Computed values

Si(100)-(2×1), with one OH and one H on each dimer, and every OH on the same side of the row, band of the symmetric Si-O stretch of O bonded to two Si (mixed with the symmetric Si-C stretch of CH3 bonded to Si; motion of the slab's own bonds; one mode per cell) at the reacting site after the step O-H* + SiMe3(NMe2) → O-SiMe3* + HNMe2, 1.2 nm² cell by DFT-PBEsol (remark: the product may have lower forms) -> harmonic wavenumber 537 cm-1
monoclinic HfO2 [P21/c], N on O's site next to interstitial H, charge 0, at a 3-fold site of O, C1 symmetry, local vibrational mode: the 2nd highest of 2, a bend or wag of H across its bond to N by HSE06 at r2SCAN's lattice -> harmonic wavenumber 933 cm-1
hydroxylated (101) face of α-cristobalite SiO$_2$ with 4.9 OH nm⁻² present as single silanols, band of the antisymmetric C-H stretch of CH2 bonded to two C (mixed with the antisymmetric C-H stretch of CH2 bonded to C and Si; one mode per cell) at the reacting site after the step O-H* + Si(nPr)Cl3 → O-Si(nPr)Cl2* + HCl, 1.6 nm² cell by r2SCAN+rVV10 (remark: such values missed their lab check in r2SCAN+rVV10; the product may have lower forms) -> harmonic wavenumber 3059 cm-1, anharmonic wavenumber (Morse estimate) 2929 cm-1, harmonic wavenumber with D in place of H 2266 cm-1
β-Si$_3$N$_4$(0001) covered with NH$_2$ (6.0 nm⁻²) and NH (6.0 nm⁻²), band of the antisymmetric N-H stretch of weakly hydrogen-bonded NH2 bonded to Si (7 modes per cell) at the reacting site before the step N-H* + MoCl5 → N-MoCl4* + HCl, 1.5 nm² cell by r2SCAN+rVV10 (remark: such values missed their lab check in r2SCAN+rVV10) -> harmonic wavenumber (intensity-weighted mean) 3600 cm-1, harmonic wavenumber with D in place of H 2654 cm-1
hydroxylated (0001) surface of α-Al$_2$O$_3$ at a bridging OH coverage of 15.3 nm⁻², gain peak (mostly the symmetric C-H stretch of CH3 bonded to O; the higher in wavenumber of 2 such) in the infrared difference spectrum (after less before, reacting groups only, field normal to the surface, 20 cm-1 line width) of the step O-H* + Hf(OMe)4 → O-Hf(OMe)3* + MeOH, 1.4 nm² cell by r2SCAN+rVV10 (remark: such values missed their lab check in r2SCAN+rVV10; the product may have lower forms) -> harmonic wavenumber 2946 cm-1